{"formula": "wurtzite aluminum nitride", "sg": "P6_3mc, no. 186", "case": "(H_i + Li_Al) complex, charge state +1, Cs symmetry", "xc": "r²SCAN", "remark": "the ground state's spin is unsure", "d(H–N) at the defect [Å]": 1.017, "H···A distance (A = nearest acceptor faced by the defect H, here N) [Å]": 2.407, "d(Li–H) at the defect [Å]": 1.903, "total magnetic moment (spin contribution) [μ_B]": 2}